Relaxed structures from a DFT study of an O vacancy near the interface of Si2N2O on Si(001)

They can include metastable forms and reference structures, such as a clean host or a free molecule. Learned potentials proposed many of the starting structures, and made any amorphous part.

A periodic cell (H8N50O24Si161, charge -2), relaxed in r2SCAN:
243
Lattice="11.5491 0 0 0 11.5491 0 -0.0578 0.2343 28.0609" pbc="T T T"
O 7.354 7.473 0.091
N 11.329 0.234 0.161
N 3.502 3.33 0.341
Si 9.495 3.916 0.725
Si 6.546 11.489 0.683
Si 1.385 0.33 0.894
Si 5.1 3.693 0.925
Si 5.894 7.628 0.869
Si 1.365 7.765 0.905
Si 9.703 0.1 0.988
Si 10.486 7.806 0.991
Si 2.084 4.021 1.141
Si 1.899 9.806 2.033
Si 5.816 1.808 2.106
Si 9.631 5.871 2.076
Si 5.959 9.648 2.091
Si 9.532 2.066 2.246
Si 5.595 5.703 2.181
Si 9.757 9.673 2.249
Si 1.678 2.085 2.408
Si 1.925 5.982 2.362
Si 7.649 5.817 3.437
Si 3.902 9.756 3.369
Si 3.811 1.925 3.485
Si 7.629 1.992 3.586
Si 11.477 5.781 3.597
Si 7.785 9.622 3.563
Si 0.095 9.744 3.615
Si 11.366 2.037 3.735
Si 3.832 5.93 3.687
Si 3.833 0.044 4.882
Si 3.833 3.884 4.876
Si 7.675 3.941 4.896
Si 7.683 7.706 4.913
Si 11.537 7.765 4.928
Si 3.873 7.899 4.917
Si 7.7 11.583 4.911
Si 11.516 0.074 5.014
Si 11.48 3.945 5.046
Si 1.931 0.071 6.298
Si 5.76 0.061 6.257
Si 1.929 3.897 6.278
Si 5.748 3.937 6.254
Si 9.546 3.934 6.339
Si 1.932 7.784 6.275
Si 5.773 7.801 6.304
Si 9.604 7.753 6.299
Si 9.581 11.596 6.337
Si 5.763 2.006 7.612
Si 1.94 5.83 7.615
Si 5.741 5.843 7.637
Si 1.924 1.995 7.657
Si 9.588 1.994 7.672
Si 9.589 5.843 7.685
Si 1.908 9.698 7.654
Si 5.764 9.722 7.663
Si 9.579 9.675 7.682
Si -0.013 1.999 9.013
Si 3.851 2.018 9.002
Si 7.659 2.002 9.022
Si 0.009 5.806 8.985
Si 3.825 5.815 9.019
Si 7.653 5.829 9.028
Si -0.013 9.69 9.021
Si 3.836 9.711 9.025
Si 7.661 9.716 9.055
Si 0.01 7.726 10.332
Si 3.831 7.751 10.341
Si -0.007 0.086 10.379
Si 3.842 0.117 10.376
Si 7.661 0.11 10.415
Si 0 3.909 10.405
Si 3.82 3.901 10.424
Si 7.664 3.902 10.42
Si 7.647 7.76 10.364
Si 9.617 7.728 11.642
Si 9.617 0.098 11.728
Si 1.923 0.152 11.737
Si 5.726 7.718 11.72
Si 1.923 7.757 11.705
Si 5.732 0.114 11.783
Si 1.901 3.898 11.817
Si 5.736 3.875 11.797
Si 9.617 3.891 11.761
Si 9.621 9.649 12.959
Si 1.929 9.731 12.981
Si 5.701 9.664 13.011
Si 5.748 5.806 13.127
Si 1.936 5.869 13.127
Si 9.578 5.857 13.061
Si 9.664 1.977 13.171
Si 1.896 1.993 13.261
Si 5.724 2.001 13.26
Si 7.67 9.523 14.237
Si 0.005 9.815 14.282
Si 11.498 5.984 14.391
Si 3.796 9.659 14.391
Si 7.745 1.926 14.529
Si 3.858 5.804 14.539
Si 7.681 5.781 14.481
Si -0.029 2.031 14.695
Si 3.79 1.969 14.718
Si 7.654 11.367 15.602
Si -0.027 7.986 15.67
Si 0.002 4.179 15.849
Si 7.549 7.736 15.77
Si 3.84 7.779 15.809
Si 7.827 3.88 15.894
Si 3.814 11.436 15.925
Si 11.44 11.485 15.94
Si 3.806 3.987 16.083
Si 9.542 8.206 16.901
Si 5.851 10.646 16.9
Si 1.859 7.861 17.073
Si 5.897 3.659 17.201
Si 1.831 11.105 17.247
Si 9.366 11.114 17.161
Si 9.738 4.415 17.318
Si 1.8 4.64 17.319
Si 5.674 8.082 17.267
O 9.297 1.005 18.004
N 1.684 6.299 18.032
N 1.904 9.446 17.98
N 9.099 9.584 18.055
N 6.091 2.193 18.26
H 10.08 3.351 18.289
O 1.489 3.51 18.498
Si 9.77 6.579 18.464
N 1.929 0.66 18.604
N 6.299 4.696 18.595
Si 6.162 0.491 18.707
N 8.265 7.147 19.114
Si 5.48 6.042 19.323
Si 1.729 2.206 19.414
Si 8.85 1.466 19.478
Si 6.64 3.28 19.49
Si 8.302 8.848 19.477
N 4.863 11.224 19.609
Si 3.32 0.347 19.701
Si 1.114 6.556 19.676
N 11.022 7.049 19.65
Si 1.659 9.459 19.677
N 7.503 0.482 19.872
H 7.919 6.667 19.939
N 3.374 2.055 19.96
N 8.24 3.025 19.962
N 4.106 5.143 19.97
O 6.829 9.39 19.965
O 0.084 9.663 20.035
N 2.109 7.914 20.336
O 10.123 1.182 20.445
Si 4.123 3.424 20.64
N 2.525 10.632 20.603
Si 10.851 8.406 20.72
Si 5.512 10.024 20.747
O 5.714 3.134 20.836
N 1.338 5.319 20.784
O 6.252 6.494 20.789
N 0.813 2.493 20.94
N 9.235 8.796 20.944
Si 3.005 5.481 21.222
N 4.725 8.602 21.425
Si 7.496 0.342 21.584
Si 10.847 2.08 21.588
Si 8.429 3.272 21.674
O 10.041 3.506 21.785
Si 1.351 3.908 21.78
Si 3.076 8.134 21.801
N 3.069 3.887 21.864
N 6.03 11.142 21.991
H 7.688 4.444 22.119
Si 5.909 7.454 22.079
O -0.017 8.202 22.188
Si 2.421 10.78 22.275
N 8.715 10.984 22.335
N 8.037 1.778 22.486
N 3.059 6.585 22.506
Si 8.684 9.299 22.477
N 7.172 8.468 22.741
O 3.612 11.728 22.728
O 1.073 11.427 22.838
N 2.59 9.261 22.985
Si 5.135 0.328 23.219
N 10.752 1.43 23.21
Si 9.136 0.724 23.405
N 5.167 2.039 23.377
H 6.045 2.539 23.407
N 0.81 4.266 23.43
N 5.387 6.385 23.446
Si 11.1 8.08 23.745
H 6.809 8.757 23.65
Si 0.811 1.09 23.885
O 7.951 6.056 23.853
N 10.534 6.502 23.932
N 9.732 9.13 23.913
N 2.199 2.13 23.951
Si 3.779 5.976 23.978
Si 3.873 2.609 24.296
N 3.496 4.318 24.436
Si 11.321 5.105 24.419
Si 6.528 5.969 24.598
Si 2.197 9.362 24.642
Si 1.888 3.683 24.669
Si 9.211 5.942 24.815
N 0.88 8.221 24.846
N 5.409 11.359 24.814
H 1.782 10.699 24.945
N 8.52 11.573 24.9
N 9.876 4.355 25.008
H 5.238 10.41 25.118
O 6.546 4.474 25.221
Si 9.206 10.043 25.277
O 0.564 0.717 25.445
N 3.215 6.794 25.394
O 3.459 9.302 25.735
O 6.44 7.122 25.754
N 0.679 5.532 25.865
Si 1.519 6.985 25.871
N 4.123 2.072 25.961
Si 5.418 0.976 26.072
N 6.862 1.959 26.133
O 8.076 9.196 26.101
O 8.916 6.688 26.229
N 9.793 1.746 26.311
N 1.626 3.237 26.33
O 10.416 10.496 26.273
Si 8.257 0.987 26.367
Si 9.76 3.44 26.442
Si 10.977 0.485 26.542
Si 6.874 3.625 26.596
Si 7.701 7.708 26.598
Si 3.557 7.946 26.646
Si 2.938 2.43 27.141
Si 0.799 4.42 27.261
N 8.369 3.89 27.354
N 1.999 7.669 27.385
O 5.455 11.661 27.458
O 5.775 4.228 27.573
H 10.013 8.19 27.642
N 10.785 3.991 27.688
O 4.729 8.022 27.718
O 2.401 1.008 27.775
N 8.146 0.291 27.994

A periodic cell (H8N50O24Si161), relaxed in r2SCAN:
243
Lattice="11.5491 0 0 0 11.5491 0 -0.0578 0.2343 28.0609" pbc="T T T"
O 7.355 7.468 0.092
N 11.331 0.234 0.166
N 3.505 3.332 0.36
Si 9.497 3.914 0.715
Si 6.541 11.486 0.671
Si 1.387 0.332 0.889
Si 5.105 3.699 0.922
Si 5.895 7.626 0.86
Si 1.37 7.762 0.904
Si 9.704 0.098 0.982
Si 10.481 7.803 0.988
Si 2.077 4.02 1.14
Si 1.901 9.803 2.035
Si 5.819 1.809 2.106
Si 9.626 5.867 2.081
Si 5.967 9.64 2.094
Si 9.53 2.062 2.247
Si 5.588 5.707 2.187
Si 9.761 9.671 2.248
Si 1.675 2.082 2.412
Si 1.924 5.976 2.366
Si 7.647 5.807 3.449
Si 3.901 9.749 3.376
Si 3.811 1.91 3.485
Si 7.63 1.983 3.591
Si 11.476 5.768 3.601
Si 7.79 9.611 3.568
Si 0.096 9.74 3.615
Si 11.363 2.035 3.742
Si 3.828 5.92 3.692
Si 3.835 3.872 4.872
Si 7.674 3.929 4.901
Si 7.685 7.697 4.914
Si 11.535 7.758 4.919
Si 3.868 7.888 4.916
Si 3.831 11.586 4.885
Si 7.701 11.574 4.911
Si 11.513 0.067 5.013
Si 11.478 3.938 5.053
Si 1.928 0.061 6.298
Si 1.929 3.882 6.277
Si 5.745 3.926 6.254
Si 9.544 3.923 6.345
Si 9.606 7.738 6.302
Si 1.925 7.774 6.275
Si 5.77 7.792 6.302
Si 5.759 11.599 6.257
Si 9.58 11.584 6.338
Si 5.762 1.997 7.615
Si 1.939 5.814 7.618
Si 5.736 5.83 7.641
Si 1.923 1.983 7.66
Si 9.584 1.981 7.677
Si 9.588 5.828 7.697
Si 1.9 9.687 7.659
Si 5.763 9.713 7.666
Si 9.577 9.664 7.69
Si -0.016 1.981 9.013
Si 3.848 2.006 9.003
Si 7.656 1.99 9.023
Si 0.012 5.785 8.992
Si 3.823 5.803 9.02
Si 7.649 5.82 9.034
Si -0.018 9.675 9.025
Si 3.831 9.7 9.025
Si 7.657 9.706 9.059
Si 0.006 7.708 10.33
Si 3.826 7.74 10.339
Si 3.838 0.107 10.376
Si 7.658 0.1 10.417
Si -0.004 3.883 10.413
Si 3.818 3.889 10.424
Si 7.66 3.888 10.421
Si 7.642 7.75 10.365
Si -0.013 11.618 10.381
Si 9.612 7.714 11.641
Si 1.921 0.134 11.743
Si 1.92 7.743 11.704
Si 5.72 7.707 11.72
Si 9.611 11.631 11.739
Si 5.726 0.102 11.787
Si 1.899 3.881 11.83
Si 5.733 3.865 11.802
Si 9.608 3.876 11.775
Si 9.617 9.632 12.965
Si 1.923 9.712 12.986
Si 5.694 9.651 13.008
Si 5.744 5.797 13.13
Si 9.57 5.848 13.064
Si 1.926 5.861 13.127
Si 9.653 1.959 13.187
Si 1.893 1.973 13.273
Si 5.72 1.989 13.262
Si 7.661 9.501 14.234
Si -0.002 9.813 14.286
Si 11.489 5.983 14.39
Si 3.79 9.644 14.388
Si 7.729 1.904 14.538
Si 3.851 5.79 14.531
Si 7.676 5.761 14.481
Si 3.795 1.954 14.721
Si 11.515 2.028 14.696
Si 7.646 11.329 15.614
Si 11.515 7.986 15.671
Si -0.004 4.183 15.848
Si 7.553 7.713 15.779
Si 3.819 7.76 15.807
Si 7.826 3.864 15.897
Si 3.811 11.408 15.934
Si 11.435 11.484 15.944
Si 3.797 3.98 16.086
Si 9.538 8.205 16.911
Si 5.847 10.63 16.943
Si 1.845 7.863 17.081
Si 5.894 3.666 17.202
Si 9.364 11.11 17.173
Si 9.736 4.41 17.326
Si 1.79 4.644 17.327
Si 5.662 8.031 17.26
Si 1.825 11.106 17.258
O 9.291 1.006 18
N 1.675 6.304 18.03
N 1.895 9.447 17.978
N 9.098 9.579 18.059
N 6.092 2.205 18.257
H 10.091 3.34 18.283
O 1.472 3.513 18.493
Si 9.769 6.577 18.473
N 1.928 0.668 18.601
N 6.303 4.716 18.583
Si 6.164 0.506 18.726
N 8.262 7.147 19.115
Si 5.496 6.047 19.331
Si 1.724 2.214 19.416
Si 8.856 1.475 19.479
Si 6.649 3.296 19.486
Si 8.301 8.849 19.487
N 4.862 11.236 19.614
Si 3.317 0.358 19.706
Si 1.109 6.564 19.681
N 11.017 7.054 19.65
Si 1.652 9.467 19.681
N 7.507 0.494 19.876
N 3.376 2.071 19.945
O 6.821 9.395 19.948
N 8.245 3.038 19.957
N 4.105 5.179 19.95
H 7.935 6.671 19.95
O 0.075 9.668 20.029
N 2.106 7.922 20.335
O 10.132 1.193 20.439
Si 4.123 3.439 20.626
N 2.518 10.642 20.601
Si 10.847 8.413 20.724
O 5.714 3.163 20.823
N 1.34 5.326 20.781
O 6.248 6.526 20.773
Si 5.515 10.034 20.753
N 0.82 2.5 20.943
N 9.23 8.797 20.949
Si 3.006 5.502 21.216
N 4.721 8.615 21.422
Si 7.502 0.352 21.59
Si 10.852 2.088 21.59
Si 8.436 3.283 21.675
O 10.048 3.516 21.782
Si 1.358 3.917 21.781
Si 3.072 8.148 21.805
N 3.08 3.907 21.853
N 6.037 11.15 21.992
H 7.691 4.455 22.113
Si 5.903 7.471 22.084
O -0.017 8.211 22.188
Si 2.421 10.793 22.276
N 8.723 10.992 22.336
N 8.045 1.788 22.485
N 3.059 6.598 22.505
Si 8.683 9.307 22.484
O 3.617 0.195 22.708
N 7.166 8.484 22.74
O 1.075 11.437 22.842
N 2.592 9.275 22.989
Si 5.135 0.338 23.215
N 10.756 1.442 23.213
Si 9.142 0.732 23.408
N 5.175 2.049 23.378
H 6.054 2.547 23.411
N 0.817 4.273 23.428
N 5.388 6.393 23.441
H 6.796 8.784 23.643
Si 11.099 8.085 23.746
Si 0.816 1.101 23.887
O 7.951 6.064 23.851
N 10.535 6.506 23.929
N 9.73 9.132 23.917
N 2.206 2.139 23.952
Si 3.78 5.985 23.976
Si 3.88 2.619 24.296
N 3.501 4.327 24.433
Si 11.322 5.108 24.414
Si 6.529 5.977 24.595
Si 2.193 9.374 24.645
Si 1.896 3.692 24.668
Si 9.212 5.948 24.813
N 0.879 8.228 24.846
N 5.401 11.364 24.811
N 8.521 11.578 24.902
N 9.877 4.358 25.007
H 1.777 10.709 24.953
H 5.218 10.416 25.114
O 6.548 4.48 25.222
Si 9.206 10.046 25.281
N 3.215 6.8 25.394
O 0.569 0.732 25.451
O 3.454 9.311 25.741
O 6.437 7.128 25.753
N 0.678 5.537 25.864
Si 1.517 6.99 25.867
N 4.129 2.085 25.965
Si 5.416 0.979 26.068
N 6.861 1.962 26.141
O 8.08 9.202 26.113
O 8.916 6.691 26.229
N 9.793 1.748 26.323
N 1.637 3.248 26.333
O 10.418 10.501 26.277
Si 8.257 0.989 26.368
Si 9.763 3.443 26.44
Si 10.98 0.489 26.541
Si 6.874 3.631 26.594
Si 7.7 7.711 26.595
Si 3.555 7.951 26.644
Si 2.944 2.437 27.142
Si 0.8 4.427 27.255
N 8.37 3.893 27.358
N 1.995 7.669 27.388
O 5.447 11.66 27.456
O 5.782 4.24 27.578
H 10.022 8.178 27.636
N 10.789 3.993 27.69
O 4.721 8.024 27.726
O 2.409 1.016 27.784
N 8.143 0.291 28.001

A periodic cell (H8N50O24Si161, charge +2), relaxed in r2SCAN:
243
Lattice="11.5491 0 0 0 11.5491 0 -0.0578 0.2343 28.0609" pbc="T T T"
O 7.347 7.477 0.117
N 11.317 0.226 0.176
N 3.492 3.328 0.362
Si 9.48 3.908 0.723
Si 6.531 11.476 0.678
Si 1.374 0.328 0.899
Si 5.092 3.697 0.924
Si 5.882 7.63 0.879
Si 1.35 7.769 0.92
Si 9.693 0.096 0.993
Si 10.465 7.808 0.997
Si 2.068 4.022 1.146
Si 1.894 9.808 2.045
Si 5.812 1.809 2.104
Si 9.615 5.869 2.081
Si 5.958 9.644 2.108
Si 5.581 5.706 2.191
Si 9.521 2.063 2.254
Si 9.752 9.674 2.258
Si 1.668 2.084 2.415
Si 1.919 5.981 2.369
Si 7.641 5.816 3.448
Si 3.896 9.763 3.377
Si 3.807 1.92 3.481
Si 7.621 1.992 3.591
Si 11.469 5.78 3.597
Si 7.784 9.624 3.573
Si 0.09 9.753 3.618
Si 11.357 2.046 3.742
Si 3.824 5.933 3.692
Si 3.835 0.051 4.883
Si 3.837 3.883 4.867
Si 7.673 3.94 4.897
Si 7.686 7.708 4.911
Si 11.536 7.77 4.915
Si 3.871 7.904 4.912
Si 7.703 11.587 4.913
Si 11.516 0.081 5.012
Si 11.478 3.952 5.046
Si 5.747 3.946 6.247
Si 1.934 0.082 6.289
Si 5.763 0.071 6.254
Si 9.586 0.057 6.334
Si 1.932 3.907 6.264
Si 9.548 3.945 6.335
Si 1.931 7.799 6.263
Si 5.774 7.815 6.294
Si 9.607 7.761 6.292
Si 1.936 2.006 7.644
Si 5.772 2.019 7.606
Si 1.954 5.843 7.599
Si 5.747 5.854 7.628
Si 1.912 9.71 7.649
Si 9.597 2.005 7.666
Si 9.596 5.854 7.681
Si 5.774 9.735 7.66
Si 9.588 9.687 7.682
Si 0.003 2.022 8.992
Si 3.858 2.043 8.986
Si 7.671 2.025 9.007
Si 0.026 5.824 8.96
Si 3.836 5.836 9.001
Si 7.661 5.85 9.016
Si -0.004 9.707 9.013
Si 3.842 9.73 9.014
Si 7.671 9.736 9.048
Si 0.029 7.738 10.311
Si 3.843 7.769 10.323
Si 7.662 7.779 10.348
Si 0.015 0.106 10.358
Si 3.853 0.143 10.355
Si 7.68 0.136 10.398
Si 0.024 3.934 10.374
Si 3.833 3.927 10.404
Si 7.68 3.923 10.401
Si 9.634 7.746 11.619
Si 1.946 0.186 11.727
Si 9.641 0.151 11.707
Si 9.644 3.929 11.729
Si 5.741 7.743 11.695
Si 1.94 7.77 11.687
Si 5.746 0.162 11.757
Si 1.912 3.934 11.801
Si 5.75 3.905 11.775
Si 9.691 9.687 12.902
Si 9.61 5.879 13.043
Si 1.939 9.745 12.951
Si 5.719 9.7 12.96
Si 9.697 2.036 13.145
Si 5.766 5.837 13.1
Si 1.949 5.897 13.123
Si 1.898 2.036 13.238
Si 5.738 2.042 13.242
Si 7.724 9.654 14.127
Si 3.821 9.729 14.34
Si 0.034 9.84 14.271
Si 7.698 5.793 14.44
Si 11.515 5.996 14.392
Si 7.777 2.033 14.482
Si 3.891 5.821 14.518
Si 3.788 2.036 14.677
Si -0.012 2.061 14.68
Si 7.747 11.481 15.52
Si 7.723 7.807 15.616
Si 0.025 8.004 15.655
Si 3.834 7.805 15.768
Si 7.834 3.935 15.92
Si 0.018 4.193 15.854
Si 3.765 11.51 15.867
Si 11.454 11.511 15.925
Si 3.81 4.023 16.09
Si 5.824 8.53 16.71
Si 5.883 10.907 16.745
Si 9.609 8.262 16.903
Si 1.874 7.87 17.102
Si 5.89 3.664 17.225
Si 9.386 11.142 17.156
Si 9.755 4.432 17.323
Si 1.807 4.637 17.34
Si 1.824 11.104 17.256
O 9.289 1.02 18.001
N 1.7 6.301 18.042
N 1.906 9.446 17.986
N 9.103 9.611 18.037
N 6.056 2.19 18.268
H 10.072 3.382 18.313
Si 9.758 6.587 18.445
O 1.54 3.496 18.513
N 1.934 0.649 18.604
Si 6.146 0.475 18.716
N 6.343 4.682 18.666
N 8.239 7.163 19.06
Si 1.723 2.181 19.436
Si 8.856 1.426 19.496
Si 6.657 3.188 19.516
Si 8.286 8.856 19.462
N 11.001 7.038 19.635
N 4.848 11.17 19.561
Si 3.305 0.294 19.707
Si 1.096 6.541 19.691
Si 1.64 9.435 19.691
Si 5.561 5.642 19.761
N 7.483 0.463 19.868
H 7.933 6.688 19.902
O 6.786 9.354 19.909
N 3.362 1.988 20.017
N 8.249 2.985 19.979
O 0.061 9.64 20.022
N 4.046 5.085 20.056
N 2.094 7.888 20.344
O 10.12 1.116 20.452
N 2.513 10.597 20.61
Si 10.824 8.392 20.724
Si 5.496 9.996 20.738
Si 4.077 3.303 20.765
N 1.304 5.29 20.796
N 0.789 2.457 20.935
O 5.703 3.146 20.857
O 6.306 6.473 20.907
N 9.201 8.779 20.937
Si 2.935 5.443 21.306
N 4.717 8.558 21.424
Si 7.475 0.323 21.597
Si 10.836 2.016 21.601
Si 8.44 3.245 21.702
O 10.051 3.46 21.781
Si 1.276 3.87 21.804
Si 3.054 8.113 21.819
N 3.003 3.845 21.913
N 5.997 11.129 21.971
H 7.709 4.435 22.122
Si 5.882 7.486 22.201
O -0.042 8.181 22.184
Si 2.402 10.764 22.287
N 8.697 10.97 22.336
N 8.019 1.758 22.493
N 3.034 6.568 22.544
Si 8.68 9.292 22.491
O 3.59 11.729 22.701
N 7.154 8.494 22.786
O 1.053 11.411 22.837
N 2.589 9.247 22.994
Si 5.106 0.321 23.214
N 10.733 1.395 23.225
Si 9.117 0.699 23.426
N 5.129 2.042 23.351
N 0.77 4.238 23.446
H 6.018 2.513 23.476
N 5.357 6.387 23.496
H 6.824 8.81 23.7
Si 11.086 8.064 23.754
Si 0.796 1.061 23.906
O 7.919 6.057 23.871
N 10.511 6.49 23.939
N 9.726 9.123 23.916
N 2.176 2.11 23.968
Si 3.75 5.963 24.034
Si 3.847 2.59 24.319
N 3.468 4.302 24.449
Si 11.291 5.093 24.435
Si 6.51 5.952 24.641
Si 1.859 3.664 24.687
Si 2.186 9.351 24.655
Si 9.187 5.935 24.829
N 0.869 8.207 24.846
N 5.385 11.355 24.805
H 1.781 10.694 24.94
N 8.497 11.551 24.91
N 9.846 4.343 25.017
H 5.219 10.403 25.105
O 6.527 4.443 25.222
Si 9.191 10.024 25.292
N 3.193 6.78 25.434
O 0.555 0.691 25.464
O 3.447 9.29 25.743
O 6.416 7.094 25.8
N 0.663 5.518 25.871
Si 1.493 6.978 25.891
N 4.114 2.062 25.975
Si 5.401 0.955 26.081
N 6.844 1.939 26.142
O 8.055 9.175 26.1
O 8.9 6.673 26.248
N 9.778 1.727 26.317
N 1.613 3.223 26.349
O 10.395 10.48 26.292
Si 8.241 0.97 26.377
Si 9.742 3.422 26.45
Si 10.962 0.467 26.555
Si 6.856 3.605 26.606
Si 7.687 7.694 26.622
Si 3.534 7.947 26.673
Si 2.929 2.423 27.157
Si 0.78 4.409 27.269
N 8.35 3.869 27.369
N 1.967 7.676 27.401
O 5.439 11.631 27.46
O 5.762 4.232 27.574
H 10.008 8.185 27.644
N 10.768 3.978 27.695
O 4.702 8.027 27.748
O 2.402 1 27.795
N 8.131 0.281 28.01

A periodic cell (H8N50O24Si161, charge +2), relaxed in r2SCAN:
243
Lattice="11.5491 0 0 0 11.5491 0 -0.0578 0.2343 28.0609" pbc="T T T"
O 7.358 7.47 0.094
N 11.331 0.237 0.17
N 3.5 3.337 0.365
Si 9.496 3.917 0.706
Si 6.548 11.488 0.663
Si 1.385 0.337 0.886
Si 5.099 3.697 0.922
Si 5.899 7.627 0.854
Si 1.374 7.764 0.898
Si 9.708 0.102 0.977
Si 10.482 7.807 0.992
Si 2.073 4.027 1.134
Si 1.904 9.804 2.045
Si 5.814 1.808 2.122
Si 9.627 5.868 2.087
Si 5.966 9.642 2.1
Si 5.596 5.709 2.194
Si 9.531 2.07 2.253
Si 9.764 9.673 2.254
Si 1.681 2.09 2.42
Si 1.926 5.98 2.37
Si 3.904 9.753 3.377
Si 3.811 1.905 3.493
Si 7.651 5.806 3.451
Si 7.632 1.981 3.594
Si 11.477 5.773 3.602
Si 7.79 9.615 3.567
Si 0.1 9.744 3.619
Si 11.366 2.033 3.744
Si 3.833 5.919 3.691
Si 3.834 3.873 4.885
Si 7.673 3.931 4.911
Si 7.69 7.697 4.918
Si 11.537 7.759 4.928
Si 3.868 7.888 4.921
Si 3.836 11.583 4.898
Si 7.704 11.572 4.921
Si 11.518 0.069 5.025
Si 11.482 3.944 5.061
Si 1.933 0.06 6.306
Si 5.764 0.052 6.265
Si 1.932 3.879 6.287
Si 5.748 3.921 6.261
Si 9.547 3.918 6.348
Si 9.608 7.742 6.303
Si 1.929 7.774 6.278
Si 5.774 7.793 6.299
Si 9.583 11.586 6.344
Si 5.762 1.995 7.626
Si 1.939 5.819 7.626
Si 5.738 5.833 7.644
Si 1.924 1.979 7.671
Si 9.586 1.98 7.686
Si 9.592 5.832 7.698
Si 1.905 9.685 7.665
Si 5.767 9.71 7.67
Si 9.582 9.665 7.694
Si -0.014 1.981 9.017
Si 3.853 2.004 9.011
Si 7.659 1.99 9.03
Si 0.011 5.782 8.994
Si 3.829 5.801 9.023
Si 7.652 5.814 9.033
Si -0.015 9.676 9.027
Si 3.837 9.7 9.025
Si 7.662 9.705 9.059
Si 0.007 7.71 10.327
Si 3.83 7.742 10.339
Si 3.84 0.1 10.377
Si 7.66 0.095 10.419
Si -0.004 3.883 10.411
Si 3.817 3.888 10.425
Si 7.66 3.889 10.423
Si 7.648 7.751 10.363
Si -0.011 11.617 10.381
Si 9.616 7.707 11.642
Si 1.924 0.137 11.741
Si 1.921 7.742 11.698
Si 5.728 7.7 11.72
Si 9.615 11.629 11.74
Si 5.73 0.1 11.79
Si 1.898 3.883 11.827
Si 5.733 3.863 11.804
Si 9.611 3.874 11.773
Si 5.697 9.647 13.009
Si 9.615 9.628 12.96
Si 1.923 9.713 12.973
Si 5.746 5.795 13.128
Si 9.567 5.843 13.063
Si 1.926 5.86 13.12
Si 9.649 1.96 13.181
Si 1.892 1.975 13.265
Si 5.717 1.984 13.258
Si 7.67 9.488 14.244
Si 0.005 9.814 14.284
Si 11.492 5.981 14.388
Si 3.784 9.641 14.386
Si 7.728 1.902 14.539
Si 3.847 5.792 14.529
Si 7.678 5.752 14.484
Si 3.789 1.957 14.72
Si 11.516 2.032 14.694
Si 7.631 11.328 15.607
Si 11.503 7.984 15.663
Si -0.009 4.182 15.844
Si 7.542 7.7 15.786
Si 3.821 7.758 15.803
Si 7.824 3.858 15.899
Si 3.809 11.409 15.922
Si 11.428 11.492 15.929
Si 3.796 3.981 16.079
Si 9.535 8.204 16.911
Si 5.837 10.623 16.947
Si 1.841 7.863 17.084
Si 5.888 3.66 17.207
Si 9.36 11.108 17.18
Si 9.735 4.409 17.33
Si 1.788 4.649 17.332
Si 5.654 8.023 17.274
Si 1.815 11.105 17.264
O 9.283 1.003 17.992
N 1.672 6.308 18.025
N 1.884 9.447 17.969
N 9.091 9.577 18.047
N 6.091 2.203 18.252
H 10.101 3.339 18.282
O 1.475 3.511 18.485
Si 9.767 6.575 18.481
N 1.925 0.668 18.595
N 6.302 4.714 18.578
Si 6.162 0.506 18.731
N 8.257 7.147 19.108
Si 5.493 6.036 19.341
Si 1.722 2.215 19.417
Si 8.855 1.474 19.48
Si 6.65 3.293 19.487
Si 8.295 8.846 19.492
N 11.016 7.054 19.647
N 4.86 11.231 19.606
Si 3.316 0.356 19.707
Si 1.109 6.566 19.688
Si 1.647 9.467 19.684
N 7.506 0.492 19.872
N 3.375 2.068 19.936
N 4.099 5.175 19.945
H 7.924 6.669 19.94
O 6.816 9.395 19.935
N 8.247 3.038 19.95
O 0.067 9.666 20.015
N 2.105 7.923 20.33
O 10.135 1.189 20.43
Si 4.121 3.433 20.627
N 2.513 10.642 20.596
Si 10.845 8.416 20.725
O 5.713 3.16 20.82
N 1.34 5.322 20.777
O 6.248 6.524 20.769
Si 5.513 10.03 20.753
N 0.82 2.497 20.938
N 9.226 8.797 20.946
Si 3.006 5.497 21.218
N 4.72 8.61 21.416
Si 7.501 0.351 21.59
Si 10.852 2.084 21.586
Si 8.439 3.285 21.673
O 10.051 3.514 21.773
Si 1.355 3.914 21.78
Si 3.072 8.147 21.805
N 3.078 3.902 21.851
N 6.035 11.149 21.986
H 7.694 4.458 22.108
Si 5.902 7.468 22.085
O -0.017 8.217 22.185
Si 2.422 10.793 22.275
N 8.722 10.992 22.335
N 8.047 1.788 22.478
N 3.057 6.596 22.503
Si 8.681 9.307 22.486
O 3.617 0.2 22.695
N 7.163 8.486 22.736
O 1.074 11.434 22.84
N 2.597 9.276 22.987
Si 5.133 0.338 23.212
N 10.757 1.441 23.21
Si 9.144 0.733 23.403
N 5.178 2.048 23.377
H 6.058 2.546 23.411
N 0.816 4.273 23.427
N 5.386 6.393 23.44
H 6.785 8.798 23.631
Si 11.1 8.088 23.746
Si 0.817 1.099 23.884
O 7.949 6.067 23.852
N 10.536 6.509 23.927
N 9.729 9.133 23.918
N 2.207 2.137 23.951
Si 3.779 5.984 23.975
Si 3.882 2.62 24.291
N 3.5 4.327 24.43
Si 11.32 5.111 24.41
Si 6.528 5.98 24.596
Si 2.199 9.378 24.644
Si 1.896 3.69 24.662
Si 9.212 5.954 24.811
N 0.88 8.235 24.846
N 5.398 11.363 24.81
H 1.793 10.717 24.95
N 8.525 11.58 24.901
N 9.876 4.362 25.007
H 5.215 10.415 25.112
O 6.544 4.484 25.227
Si 9.207 10.046 25.281
N 3.212 6.798 25.396
O 0.57 0.732 25.45
O 3.457 9.31 25.745
O 6.433 7.131 25.756
N 0.671 5.544 25.866
Si 1.514 6.995 25.863
N 4.13 2.088 25.965
Si 5.416 0.98 26.063
N 6.863 1.962 26.144
O 8.079 9.208 26.119
O 8.917 6.696 26.23
N 9.794 1.75 26.331
N 1.637 3.252 26.332
O 10.414 10.503 26.288
Si 8.259 0.992 26.359
Si 9.763 3.447 26.436
Si 10.979 0.49 26.536
Si 6.874 3.632 26.592
Si 7.7 7.714 26.591
Si 3.557 7.949 26.642
Si 2.944 2.442 27.135
Si 0.797 4.433 27.246
N 8.37 3.895 27.36
N 1.995 7.671 27.389
O 5.449 11.666 27.46
O 5.785 4.231 27.588
H 10.018 8.175 27.642
N 10.79 3.993 27.693
O 4.715 8.019 27.735
O 2.412 1.024 27.793
N 8.146 0.295 28.009
